First-principles data

r²SCAN+rVV10 with HSE06 band edges + a hydrogenic model with r²SCAN's band mass predicts that Au incorporated on the Pb sublattice (Au_Pb) in rock-salt PbSe in Fm3̄m (growth conditions chosen to minimise the dopant's formation energy, chemical potentials of 0 eV (Au) and -1.16 eV (Pb) referenced to the elements) (remark: not checked against measurements) has a formation energy E_f of the defect with charge 0 for a Fermi level at the top of the valence band of 1.00 eV.
ωB97X-D3(BJ) predicts that gaseous SiBr3NHC(CH3)3 has a μ_tot of 3.03 D.
HSE06 ΔSCF on r²SCAN+rVV10 geometries predicts that a Ta atom (in Cl4Ta; bonded to 4 Cl, and to 2 N of the surface) of reacted TaCl5 (split into Cl4Ta (on Al and N) and Cl (on Al)) on pristine AlN (101̄0) facet (adsorbed at a surface density of 1.08 × 10¹⁴ per cm²) (remark: not checked against measurements; other products may be lower; less sure for a transition metal in a compound) has a Ta 4f7/2 XPS peak shift in binding energy, referenced to Ta with 5 bonded Cl neighbours in TaCl₅ vapour of -3.08 eV.
r²SCAN gives Mg on Zr's site next to N on O's site in monoclinic ZrO2 in P21/c (charge +3, on the O site with 3 Zr at 2.05 to 2.16 Å) (remark: such values missed their lab check) an initial-state shift in O 1s core-electron binding energy (ΔCEBE) from its perfect-crystal value, for a single atom 4.1 Å from the defect center of 0.41 eV, an initial-state shift in O 1s core-electron binding energy (ΔCEBE) from its perfect-crystal value, for a single atom 4.9 Å from the defect center of 0.86 eV and an initial-state shift in O 1s core-electron binding energy (ΔCEBE) from its perfect-crystal value, for a single atom 5.4 Å from the defect center of 0.75 eV.
RPBE//rev-vdW-DF2 predicts that the elementary step Pt(CH₃)(CO)₂* + * → Pt(CH₃)(CO)* + CO* on Pt(111) (remark: a ligand is bound by another atom than usual) has an activation barrier relative to the adsorbed reactant of 0.04 eV.
r²SCAN gives W at the Ir/TaN coincidence phase boundary, (111) plane of Ir against the N-terminated (0001) plane of WC-type TaN (solute coverage 1 atom per 1.02 nm², 16:13 coincidence cell, 13.9° rotation, TaN strained 2.7% and 2.7%) (remark: this method missed its lab check; an idealized interface, with no sites tried inside the TaN; the fracture surfaces are metastable) a change in Griffith work of interfacial separation per solute atom (Rice-Wang, negative if embrittling), solute on the TaN fracture surface of 1.41 eV and a segregation-induced change in W_sep per unit area (solute staying on the TaN fracture surface) of 0.22 J/m^2.
r²SCAN predicts that the recoil ejection of Br from the surface of initially bare Si(100), with buckled dimers (p(2×2)), then modified (added Br: 8.5 per nm²) (kick along the outward normal to the Br atom, which has 1 Br-Si bond to the surface and is outermost, 1.18 nm² cell at 0 K) (remark: this method missed its lab check on differences between elements' cohesive energies) has an energy to remove a neutral Br atom to infinity without relaxation of 3.56 eV.
LAK on r²SCAN geometries gives an O atom (bonded to 1 In and 2 Ga; 3.78 Å from the defect) at interstitial H (charge +1; as a hydroxyl; nearest metals Ga at 2.5 Å, In at 2.6 Å, Ga at 2.6 Å, In at 2.6 Å and Ga at 2.7 Å) in amorphous In-Ga-O with In:Ga = 1:5 (remark: such values missed their lab check; a learned potential made the glass) a ¹⁷O quadrupolar coupling constant C_Q of 5.42 MHz.
HSE06 on r²SCAN geometries predicts that an O atom (bonded to 2 In and 1 Ga; 3.39 Å from the defect) at an O vacancy (charge +2; the missing O was bonded to 1 In and 2 Ga; nearest metals In at 1.9 Å, Ga at 2.5 Å, Ga at 2.6 Å, Ga at 3.0 Å and Ga at 3.3 Å) in amorphous InGaZnO_x (In/Ga/Zn molar ratio 2/3/1) (remark: such values missed their lab check; a learned potential made the glass) has a ¹⁷O quadrupolar coupling constant C_Q of 5.89 MHz.
r²SCAN+rVV10 predicts that La on Bi's site in rhombohedral Bi2Te3 in R-3m has a nearest-neighbour distance d_NN of La (neighbour: Te), charge 0 of 3.22 Å and a La off-site displacement, q = 0 of 0.08 Å.
r²SCAN+rVV10 predicts that a shorted capacitor of wurtzite ZnO (0001) between N-ended TiN(111) electrodes (8 cation planes thick, rock-salt TiN strained to fit the film, single domain) (remark: the same calculation in HSE06 missed its lab check; an electrode reconstructed; an interface reacted) has an n-type SBH (polarization away from the interface) of 0.74 eV, an electron injection barrier at the electrode to which the polarization points of 0.42 eV, a Φ_p (P pointing away from the interface) of 0.45 eV and a Schottky barrier for holes Φ_Bp (P toward the contact) of 0.77 eV.
PBEsol on HSE06 geometries predicts that Hf incorporated on the Al sublattice complexed with a H interstitial (Hf_Al–Hᵢ) in alpha-Al₂O₃ (charge +1, spin 1/2, about C1 symmetry, nucleus: O with 4 Al at 1.88 to 2.00 Å and 1 H at 2.03 Å, 2.03 Å from the atom with the most spin, mean of 2 alike) (remark: this charge is never the stable one) has a ¹⁷O isotropic hyperfine coupling constant of -19.8 MHz, an anisotropic part b of the ¹⁷O hyperfine interaction (A∥ = a_iso + 2b) of -8.95 MHz, a ¹⁷O NQCC of 1.86 MHz and a Voronoi atomic spin population ρ of 0.051 electrons.
HSE06 on r²SCAN geometries gives an O atom (bonded to 2 In and 1 Ga; 2.97 Å from the defect) at an O vacancy (charge 0; the missing O was bonded to 1 In and 2 Ga; nearest metals Ga at 1.5 Å, Ga at 1.8 Å, In at 2.9 Å, In at 2.9 Å and Zn at 3.2 Å) in amorphous InGaZnO_x (In/Ga/Zn molar ratio 1/2/1) (remark: such values missed their lab check; a learned potential made the glass) a ¹⁷O quadrupolar coupling constant C_Q of 4.56 MHz.
HSE06 predicts that interstitial O in amorphous In-Ga-Zn oxide (In:Ga:Zn = 5:1:6) (at a site where it rests at charge 0 as a peroxide ion, with O bonded to In at 2.17 Å, Zn at 2.21 Å, In at 2.55 Å, and O bonded to In at 2.13 Å, In at 2.38 Å, In at 2.41 Å, Fermi level at the conduction band minimum, against ½O2) (remark: a learned potential made the glass; not checked against measurements, and a related check on crystals missed; one site in one model) has an E^f (q = -2) of -0.98 eV.
HSE06 on r²SCAN geometries gives an O atom (bonded to 4 In; 3.77 Å from the defect) at an O vacancy (charge +2; the missing O was bonded to 3 In; nearest metals In at 2.1 Å, In at 2.5 Å, In at 2.8 Å, Zn at 3.0 Å and Zn at 3.3 Å) in amorphous In-Zn oxide (In:Zn = 2:1) (remark: such values missed their lab check; a learned potential made the glass; includes a lasting rearrangement of the glass) a ¹⁷O quadrupolar coupling constant C_Q of 3.45 MHz.
r²SCAN+rVV10 on rescaled r²SCAN geometries gives one P atom captured by the Ru monovacancy in Ru₂Al₃ intermetallic in I4/mmm (remark: not checked against measurements) a log10 of the vacancy concentration per host atom required to trap 50% of the P at 100 °C of -62.3, a log10 of the vacancy concentration per host atom required to trap 50% of the P at 400 °C of -34.9 and a log10 of the vacancy concentration per host atom required to trap 50% of the P at 800 °C of -22.2.